First-principles data

overall reaction WOCl4(g) + (1/2) CH3CH(CH3)OH(g) = W(s) + (3/2) CO(g) + 4 HCl(g) | rev-vdW-DF2 (remark: this method missed its lab check, putting depositions too far uphill) | electronic energy change of the reaction, ΔE 4.39 eV | reaction Gibbs energy at 200 °C with all gaseous species at partial pressures of 1 bar 1.24 eV | reaction Gibbs energy at 300 °C with all gaseous species at partial pressures of 1 bar 0.69 eV | reaction Gibbs energy at 400 °C with all gaseous species at partial pressures of 1 bar 0.13 eV